{"formula": "In5As2Sb3", "sg": "Cm", "case": "neutral In vacancy (site 4 of 5), 30-atom cell, from the pure elements", "xc": "DFT-PBE", "remark": "doubtful", "defect formation energy [eV]": 2.2}
{"formula": "monoclinic Sc4In3N7", "sg": "Cm, monoclinic", "case": "neutral N-site vacancy (site 7 of 7), 42-atom supercell, elemental reference states", "xc": "SevenNet-0 (machine-learned potential)", "defect formation energy [eV]": 2.5}